Calculated properties

amorphous In-Ga-Zn oxide (In:Ga:Zn = 1:3:2), In atom (with a share of the trapped electrons; neighbours O at 2.17, 2.24, 2.31, 2.40 and 2.61 Å; nearest metal Zn at 2.62 Å; 2.95 Å from the defect) at interstitial H (charge -1; as a hydroxyl; nearest metals Zn at 2.4 Å, Ga at 2.4 Å, In at 2.7 Å, Zn at 2.8 Å and Zn at 2.8 Å)
functional: DFT (r2SCAN)
remark: a learned potential made the glass; metals trap two of the electrons, and in HSE06 such forms are almost never as stable as charge +1
gain of s electrons in the atom's sphere (relative to the same atom without the defect): 0.17

In on Hf's site near the interface of amorphous HfO2 on amorphous In2O3, 1.3 Å into the amorphous HfO2 from interface 1, at a site bonded to 6 O
functional: hybrid DFT (HSE06)
remark: one site in one model
net spin moment (charge state +1): 0.00 μB
length of the In atom's shortest bond, to O (charge state +1): 2.084 Å
intrinsic atomic orbital (IAO) charge of the In atom (charge state +1): 1.18 e

one H trapped in an O vacancy in amorphous SnO$_{2}$, charge +1, with H bonded to Sn at 1.73 Å, Sn at 2.20 Å, and 2.36 Å from the nearest O
functional: DFT (r2SCAN)
remark: a learned potential made the glass; this method's wavenumbers just missed their lab check
highest harmonic wavenumber of H: 1772 cm-1
Bader charge of H: -0.43 e

a free-standing (011) film of 8 cation layers cut from polar orthorhombic (Pca21) Hf0.5Zr0.5O2, polar axis c, Hf and Zr in alternate planes, with 2 × (OH⁻ added on the positive face and H⁺ added on the negative face) per 37 Å² cell
functional: HSE06 on r2SCAN+rVV10 geometries
remark: not checked against measurements; the bare film is only metastable; it may have no barrier to the lower form; sensitive to the arrangement of H; only metastable
change in ionisation energy from the bare film (from the bulk band edge, mean of both faces): -0.65 eV